Calculated properties

At the r2SCAN+rVV10 level, FeTaF6 (Fm-3m) shows a magnetic moment of 0.4 μB per atom.